When MoO$_{2}$(C$_{2}$H$_{5}$)Br* → MoO$_{2}$(C$_{2}$H$_{4}$)Br* + H* on Mo(110) is calculated with optB88-vdW//rev-vdW-DF2 (remark: the same calculation in rev-vdW-DF2 missed its lab check), the activation energy (E$_{a}$) relative to the adsorbed reactant state is 0.71 eV. When the point defect Zr$_{Pb}$ in tetragonal PbTiO$_{3}$ in P4mm, No. 99 is calculated with DFT-r2SCAN (remark: the spin is unsure), the number of unpaired electrons (q = +2) is 0.0 and the number of unpaired electrons (q = +1) is 1. When an O atom (bonded to C and Hf; one of 3 alike) of intact adsorbed Hf(OMe)4 on non-crystalline SiO$_{2}$ carrying 4.1 OH per nm² of surface (adsorbate coverage of 0.69 per nm²) is calculated with HSE06 ΔSCF on r²SCAN+rVV10 geometries (remark: not checked against measurements; one small patch, and a learned potential made the glass; the surface is metastable, as it has a lower form), the O 1s BE shift (ref. O bound to C and Hf in Hf(OMe)4 vapor) is -0.13 eV. When a pair of neutral Cl and Zn atoms in vacuum (unrestricted formalism, lowest electronic state obtained) is calculated with scalar-relativistic r²SCAN, the net number of unpaired electrons at 0.2 Å is 3, the net number of unpaired electrons at 0.25 Å is 3, the net number of unpaired electrons at 0.3 Å is 1, the net number of unpaired electrons at 0.35 Å is 1, the net number of unpaired electrons at 0.4 Å is 3 and the net number of unpaired electrons at 0.45 Å is 3. When H interstitial defect in amorphous Ga$_{2}$O$_{3}$ (-1 charge, hydroxyl H on an O linked to Ga at 1.84, 1.94 Å, next O at 1.43 Å from H) is calculated with DFT-r2SCAN (remark: a learned potential made the glass; this method's wavenumbers just missed their lab check), the O-H stretching frequency in the harmonic approximation is 2264 cm^-1, the O-H bond length is 1.044 Å and the Bader net charge on hydrogen is 0.65 e. When interstitial Ti in zinc-blende BP in F-43m (with the pure elements as reservoirs) is calculated with rev-vdW-DF2 with HSE06 band edges (remark: a lower state may be missing; not checked against measurements), the formation energy for E$_{F}$ in the middle of the band gap is 4.38 eV and the energetically most favorable charge state, Fermi level halfway between VBM and CBM is 1 e. We ran DFT-HSE06 on the point defect Sb$_{Ti}$ in cubic SrTiO$_{3}$ in Pm-3m, No. 221 (remark: this method missed its lab check) and found that its highest thermodynamically stable charge state is 1 e and its lowest thermodynamically stable charge state is 0.00 e. We ran DFT-r2SCAN on the F atom at the [1-100]-axis symmetric tilt grain boundary on the (11-22) plane of hcp Ru (ground-state solute position, one solute per 0.95 nm² of boundary) and found that its nearest Ru neighbour distance from the F solute is 2.10 Å, its QTAIM charge of the F solute is -0.70 e and its Voronoi cell volume of the F solute is 14.1 Å³. We ran r²SCAN+rVV10//rev-vdW-DF2 on SiClF(ads) → SiCl(ads) + F(ads) on C54-TiSi$_{2}$(131) (Si/Ti termination, a < b < c) (remark: not checked against measurements) and found that its Δ$_{r}$E for separately adsorbed species is -0.20 eV. We ran DFT-r2SCAN on an In atom (with a share of the trapped electrons; neighbours O at 2.10, 2.21, 2.22 and 2.24 Å; nearest metal In at 2.80 Å; 4.08 Å from the defect) at interstitial H (charge -1; as a hydroxyl; nearest metals Ga at 2.4 Å, Ga at 2.5 Å, Zn at 2.5 Å, Ga at 2.6 Å and In at 2.7 Å) in melt-quenched amorphous InGaZnO$_{4}$ (quench rate 3 K/ps) (remark: not checked against measurements; a learned potential made the glass; metals trap two of the electrons, and in HSE06 such forms are almost never as stable as charge +1; includes a lasting rearrangement of the glass; without the cell's charged background, about 0.2 eV higher per unit of positive charge; with the core hole its sign may differ) and found that its initial-state In 1s core-level binding energy shift relative to the In average in the defect-free film is 0.39 eV and its change in the atom's initial-state In 1s binding energy on introducing the defect is 0.14 eV. We ran LAK with a full core hole on r²SCAN geometries on an O atom (neighbours Zn at 1.94 Å (which has 4 O), Zn at 2.01 Å (5 O), Zn at 2.04 Å (4 O), In at 2.05 Å (4 O)) in amorphous mixed oxide of indium, gallium and zinc in the atomic proportions 5:1:6 (melt-quench model no. 4, without defects, 1 eV smearing, energy calibration from the experimental ZnO peak position) (remark: not checked against measurements; a learned potential made the glass) and found that its O K-edge XANES peak height (absolute cross section, peak 1 of 3) is 1.16 Mb, its σ$_{abs}$ at O K-edge peak 2 of 3 is 0.56 Mb and its O K-edge NEXAFS cross section at the 3rd of 3 maxima is 0.41 Mb. When the point defect Rh$_{Zr}$ in monoclinic ZrO$_{2}$ (spin state with total moment 0 μB for defect charge -1 and 1 μB for defect charge -2) is calculated with HISS (remark: one charge is never the lowest (negative U); the host also self-traps holes; such values missed their lab check), the full width at half maximum of the emission band at 0 K for hole capture at charge -2 is 0.61 eV.